{"formula": "interstitial O near the interface of amorphous SiO2 on amorphous InGaZnO4 (model 2)", "case": "4.0 Å from interface 2 in the amorphous InGaZnO4 layer, with 2 In and 1 Zn nearest neighbors at charge +2 versus 2 In and 1 Zn at charge -2", "xc": "r²SCAN", "remark": "one site in one model; shallow levels aren't counted; the defect moves or rebonds away from this site", "energetically favored charge state with the Fermi level at the top of the valence band of amorphous InGaZnO4 [e]": 1, "stable charge state at the CBM of amorphous InGaZnO4 [e]": -2}